We ran PBEsol on rescaled r2SCAN geometries on a free-standing 0.58 nm diameter [0001] nanowire of Ti [P63/mmc] (7 atoms per repeat) (remark: partly reconstructed from the ideal cut; a lower magnetic state may have been missed) and found that its maximum atomic magnetic moment is 1.34 μB, its minimum local magnetic moment (negative if antiparallel to the largest) is -0.42 μB and its sum of local magnetic moments per 7-atom cell is 1.50 μB.